Simulation summary

With ωB97X-D3(BJ), we obtain for gaseous SnF2Br⁻ (singlet, anion of: bromodifluorotin) a zero-point energy of 0.102 eV.
Calculations on a Zn atom (neighbours O at 1.82, 1.84 and 2.23 Å; nearest metal Zn at 3.05 Å; 2.23 Å from the defect) at an O vacancy (charge +2; the missing O was bonded to 1 Ga and 3 Zn; nearest metals Ga at 2.1 Å, Zn at 2.2 Å, Zn at 2.4 Å, Zn at 3.1 Å and Zn at 3.1 Å) in a-GaZnO (Ga:Zn = 1:2) with HSE06 on r²SCAN geometries (remark: such values missed their lab check; a learned potential made the glass) yield an electric quadrupole interaction constant C_Q(⁶⁷Zn) of -54.5 MHz and an electric-field-gradient (EFG) asymmetry η of 0.59.